Simulation summary

We ran PET-OMat-S (machine-learned potential) on ordered Sn0.25Si0.25Ge0.5S2 (C2) and found that its enthalpy of formation is -0.36 eV/atom. When ordered GaSb0.25As0.5P0.25 (P-42m) is calculated with DFT (r2SCAN), the enthalpy of formation is -0.37 eV/atom.